First-principles data

DFT (r2SCAN) gives the tetragonal LaCuOS(102) surface (space group P4/nmm) (CuO-terminated, with LaS beneath) a Δz of surface Cu (positive away from the slab center) of -0.53 Å and a Δz of surface O (positive away from the slab center) of 0.06 Å. DFT (r2SCAN) gives a neutral O vacancy in Sb2O3 (space group Pccn) (site 4c at 0.25 0.25 0.52, O-rich) a ΔE$_f$ of 3.6 eV. hybrid DFT (HSE06) predicts that Zr on Sr's site in SrZr4(PO4)6 (space group R-3) has a (+2/+1) charge transition level above the VBM of 3.34 eV, a (+2/+1) charge transition level below the CBM of 3.07 eV, a (+1/0) charge transition level above the VBM of 4.35 eV, a (+1/0) charge transition level below the CBM of 2.06 eV, a (0/-1) charge transition level above the VBM of 6.03 eV and a (0/-1) charge transition level below the CBM of 0.38 eV. r²SCAN+rVV10 gives the (110) surface of Ag2MgGeTe4 (space group I-42m) (ending in Te over 2 Ag, from the bulk band edges) a valence band maximum below the vacuum level of 5.6 eV. DFT (r2SCAN) gives the (111) surface of UCr2Al20 (space group Fd-3m) (ending in U over 3 Al and, on the other side, ending in 3 Al over 3 Al and 6 Al) an average surface energy of the two slab faces of 1.16 J m-2 and an average isotropic surface stress (positive = tensile) of 2.0 N/m. r²SCAN with HSE06 band edges predicts that Co incorporated on the Mg sublattice (Co$_\text{Mg}$) in olivine-type Mg$_2$SiSe$_4$ (4a (0, 0, 0)) has a no. of unpaired e⁻ (charge +1) of 0.00, a no. of unpaired e⁻ (charge 0) of 3 and a no. of unpaired e⁻ (charge -1) of 2. RPA+ on HSE06's orbitals predicts that N diffusing interstitially in MoS$_2$ (bulk 2H, neutral, unpaired electrons: 1) (remark: The program warned of gap_may_close and lost_moment; this method missed its lab check) has a migration barrier in the (0 0 1) plane of 2.45 eV. r²SCAN+rVV10 with HSE06 band edges predicts that an As monovacancy (V$_\text{As}$) in orthorhombic GeAsSe (space group Pnna) (in the growth regime where the defect forms most readily) has a charge-state -3 formation energy (E$_F$ at the VB maximum) of 7.13 eV. DFT (r2SCAN) predicts that a self-trapped electron in inverse spinel Mg2SnO4 (space group Imma) (remark: no self-trapped carrier was found) has a self-trapping energy of 0.00 eV. r²SCAN with HSE06 band edges gives interstitial Ag in K2Ag4S3 (space group C2/m) (in the growth that favours it most) a charge-state +1 formation energy (E$_F$ at the VB maximum) of 0.32 eV and a charge-state 0 formation energy (E$_F$ at the VB maximum) of 1.18 eV. r²SCAN with HSE06 band edges predicts that samarium substituting for magnesium in α-Mg2GeO4 (4c site (0.22, 0.25, 0.49)) has an unpaired electron count excluding 4f shells at charge +1 of 0.00, an unpaired electron count excluding 4f shells at charge 0 of 1 and an unpaired electron count excluding 4f shells at charge -1 of 0.00. DFT (r2SCAN) gives Si on Ge's site next to interstitial O in diamond-cubic Ge (space group Fd-3m) an E$_{bind}$ (positive if bound) for Si$_\text{Ge}^{0}$ + O$_\text{i}^{0}$ ⇌ (Si$_\text{Ge}$–O$_\text{i}$)$^{0}$ of 0.93 eV. PBE0 gives Zr incorporated on the Hf sublattice paired with Ti incorporated on the Hf sublattice (Zr$_\text{Hf}$–Ti$_\text{Hf}$) in monoclinic HfO$_2$ (space group P2$_1$/c) a (+1/0) charge transition level above the VBM of 0.67 eV, a (0/-1) charge transition level above the VBM of 4.10 eV and a (-1/-2) charge transition level above the VBM of 5.67 eV. DFT (r2SCAN) predicts that the (112) surface of BaSr2GaO4F (space group I4/mcm) (ending in half a plane of Ga2F2 over O, from the bulk band edges) has a CBM depth below vacuum of 0.4 eV. r²SCAN+rVV10 with HSE06 band edges gives Bi vacancy in Ca2BiF (space group P21/c) a no. of unpaired e⁻ (charge +2) of 1, a no. of unpaired e⁻ (charge +1) of 0.00 and a no. of unpaired e⁻ (charge 0) of 1. DFT (r2SCAN) predicts that the dilute limit of Te doping in rhombohedral Al$_8$C$_3$N$_4$ (space group R$\bar{3}$m) (remark: it replaces N; with a chemical potential of -3.26 eV for the replaced atom) has a solution enthalpy referenced to the pure solute element of 2.13 eV. PBE0 predicts that a Ga monovacancy (V$_\text{Ga}$) in monoclinic Ga$_2$O$_3$ (remark: the host may rearrange around v_Ga(-2); v_Ga can rearrange into a lower defect) has a (-1/-2) charge transition level above the VBM of 2.47 eV and a (-2/-3) charge transition level above the VBM of 2.52 eV. r²SCAN+rVV10 gives the (0001) surface of Bi4SnS7 (space group P-3m1) (ending in S over Bi, S and Bi, from the bulk band edges) a CBM depth below vacuum of 5.3 eV. r²SCAN with HSE06 band edges predicts that Zn incorporated on the Ga sublattice (Zn$_\text{Ga}$) in orthorhombic MgScGaO$_4$ (space group Imma) (in the growth regime where the defect forms most readily) (remark: further charges may be stable) has a charge-state +1 formation energy (E$_F$ at the VB maximum) of 2.68 eV, a charge-state 0 formation energy (E$_F$ at the VB maximum) of 2.00 eV and a charge-state -1 formation energy (E$_F$ at the VB maximum) of 2.75 eV. DD-RSH-CAM gives O on P's site in Ca5P8 (space group C2/m) (site 4i at 0.28 0 0.74) a (+1/-1) charge transition level above the VBM of 1.53 eV and a (+1/-1) charge transition level below the CBM of 0.45 eV. PBE0 gives C on B's site next to C on N's site in BN (space group F-43m) a (+1/0) charge transition level above the VBM of 0.45 eV. DFT (r2SCAN) gives an O monovacancy paired with Mg incorporated on the Zr sublattice (V$_\text{O}$–Mg$_\text{Zr}$) in baddeleyite (ZrO$_2$) a lowest energy found relative to the nearest-neighbour configuration for defects 4.91 Å apart in charge state 0 of 0.88 eV and a lowest energy found relative to the nearest-neighbour configuration for defects 5.02 Å apart in charge state 0 of 0.96 eV. hybrid DFT (HSE06) predicts that the (001) surface of Pb3SnTe4 (space group P4/mmm) (ending in PbTe over SnTe, from the bulk band edges) has a CBM depth below vacuum of 3.4 eV. r²SCAN with HSE06 band edges gives H at an interstitial site (H$_\text{i}$) in kesterite-type Ag$_2$ZnGeSe$_4$ (in the growth regime where the defect forms most readily) a defect formation energy with E$_F$ halfway between the VBM and CBM of 1.36 eV. hybrid DFT (HSE06) predicts that the monoclinic Ba$_2$NbN$_3$(001) surface (space group C2/c) (N-terminated, with Ba beneath, from the bulk band edges) has a valence band maximum below the vacuum level of 4.4 eV. r²SCAN+rVV10 gives the orthorhombic Cd$_2$SnAs$_4$(001) surface (space group Pnma) (terminated by 2 As, with 2 Cd beneath, from the bulk band edges) a CBM depth below vacuum of 4.3 eV. r²SCAN with HSE06 band edges gives F incorporated on the O sublattice (F$_\text{O}$) in triclinic La$_4$Zr$_3$O$_{12}$ (space group P1) (1a (0.66, 0.49, 0.18)) a no. of unpaired e⁻ (charge +1) of 0.00, a no. of unpaired e⁻ (charge 0) of 1 and a no. of unpaired e⁻ (charge -1) of 0.00. DFT (r2SCAN) gives the monoclinic NbP$_2$(001) surface (space group C2/m) (Nb-terminated, with P beneath) a WF of 3.9 eV. r²SCAN with HSE06 band edges gives Sc incorporated on the Hf sublattice (Sc$_\text{Hf}$) in cubic HfS$_2$ (space group Fd$\bar{3}$m) (in the growth regime where the defect forms most readily) (remark: further charges may be stable) a charge-state +1 formation energy (E$_F$ at the VB maximum) of 1.14 eV and a charge-state -1 formation energy (E$_F$ at the VB maximum) of 1.25 eV. r²SCAN+rVV10 predicts that the orthorhombic CdSnAsP(110) surface (space group I2$_1$2$_1$2$_1$) (CdSnP$_2$-terminated, with CdSnAs$_2$ beneath, from the bulk band edges) has a CBM depth below vacuum of 4.8 eV. DFT (r2SCAN) gives the orthorhombic Ta$_3$O$_7$F(131) surface (space group Cmmm) (terminated by a half layer of OF, with 2 O beneath, from the bulk band edges) a CBM depth below vacuum of 6.0 eV. hybrid DFT (HSE06) predicts that Co incorporated on the Sb sublattice (Co$_\text{Sb}$) in monoclinic CaAgSbTe$_3$ (space group P2$_1$/m) (remark: further charges may be stable) has a (-1/-2) charge transition level above the VBM of 0.86 eV and a (-1/-2) charge transition level below the CBM of 0.36 eV.